Calculated properties

At the DD-PBE0 on HSE06 geometries level, the (Zr<sub>Al</sub> + Ge<sub>Al</sub>) complex in α-alumina (R-3c) (charge -1, spin 1/2, about C3 symmetry, nucleus: Al with 6 O at 1.79 to 1.99 Å, 2.99 Å from the atom with the most spin, mean of 3 alike) (remark: the isotropic part lacks core polarization) shows a ²⁷Al Fermi contact coupling A<sub>iso</sub> of 3.51 MHz and a b(²⁷Al) = (A<sub>∥</sub> − A<sub>iso</sub>)/2 of 0.41 MHz.
According to PBEsol on HSE06 geometries, Y on Al's site next to a vacancy of N in wurtzite AlN (P63mc) (charge -2, spin 1/2, about Cs symmetry, nucleus: Al with 3 N at 1.93 to 1.98 Å, 2.8 Å from the atom with the most spin) (remark: the isotropic part lacks core polarization) has a ²⁷Al Fermi contact coupling A<sub>iso</sub> of -33.0 MHz and a b(²⁷Al) = (A<sub>∥</sub> − A<sub>iso</sub>)/2 of -2.95 MHz.